DFT results

| Compound | System | Theory | Remark | Result |
|---|---|---|---|---|
| a 3-atom Sn cluster on bare ZrN(100) | lowest form found, unreacted with the surface | r2SCAN+rVV10 | this method missed its lab check | binding energy per atom against isolated adatoms (positive if bound) -0.18 eV; energy to detach one atom as an isolated adatom -0.23 eV; binding energy per atom against free atoms (positive if bound) 3.71 eV |
| 6-atom ruthenium cluster adsorbed on θ-TaN(0001) whose next N sites are all filled by NH | lowest form found, unreacted with the surface | PBEsol | the same calculation in r2SCAN+rVV10 missed its lab check; the intact adatom is only metastable; rests on an intact structure that is metastable against reacting with the surface; an idealized termination | binding energy per atom against isolated adatoms (positive if bound) 1.23 eV; energy to detach one atom as an isolated adatom 1.25 eV |